- the gas-phase dissociative electron attachment e⁻ + Zn(OH)(hfac) → Zn(OH)⁻ + hfac, hfac: hexafluoroacetylacetonato: r2SCAN-D4//ωB97X-D3(BJ) (remark: not checked against measurements) thermodynamic threshold energy at 0 K 2.73 eV
- NH2/NH-terminated β-Si3N4(0001) (6.0 NH2 nm⁻², 6.0 NH nm⁻²), reaction N-H* + MgCp2 → N-Mg(C5H5)* + CpH (first ligand exchange), in-plane supercell area 1.50 nm²: r2SCAN+rVV10 (remark: not checked against measurements) E_ads before reaction (negative = bound) -0.73 eV, reaction energy after desorption of the gaseous product, relative to the separated reactants 0.19 eV, energy change from the separated reactants to the separated products, at the energetically preferred site found -0.21 eV, reaction energy ΔE, separated reactants → adsorbed products (before desorption) 0.42 eV